Si2GeO6 (C2), neutral Ge-on-Si antisite, 36-atom cell | PBE | average outward movement of the atoms coordinating the defect site 0.120 Å | largest displacement of a host atom 0.192 Å
orthorhombic WTe2, point defect v_Te (q = 0) (site 3 of 4), 24-site supercell | PBE+D3(BJ) | average outward movement of the atoms coordinating the defect site -0.045 Å | largest displacement of a host atom 0.537 Å
SnGe3 (#186), point defect Ge_Sn (q = 0), 32-site supercell | PBE | average outward movement of the atoms coordinating the defect site -0.112 Å | largest displacement of a host atom 0.125 Å
GeSi5N8 (#6), point defect v_N (q = 0) (site 8 of 8), 28-site supercell | PBE | average outward movement of the atoms coordinating the defect site -0.080 Å | largest displacement of a host atom 0.146 Å
RbLi6BiO6 (R-3m), neutral Li vacancy, 28-atom cell | PBE | average outward movement of the atoms coordinating the defect site 0.126 Å | largest displacement of a host atom 0.183 Å
icosahedral boron arsenide (B6As), point defect v_As (q = 0), 56-site supercell | PBEsol | average outward movement of the atoms coordinating the defect site 0.008 Å | largest displacement of a host atom 0.165 Å
PtSeTe (#164), point defect Pt_Se (q = 0), 24-site supercell | PBE | average outward movement of the atoms coordinating the defect site -0.059 Å | largest displacement of a host atom 0.191 Å
HfZrGe2O8 (#82), point defect Zr_Ge (q = 0) (site 1 of 2), 24-site supercell | PBEsol | average outward movement of the atoms coordinating the defect site 0.185 Å | largest displacement of a host atom 0.189 Å